When niobium tetrafluoride (space group I4/mmm, tetragonal) (+1% uniaxial strain along [100]) is calculated with hybrid DFT (HSE06), the computed VBM–CBM gap is 0.0 eV.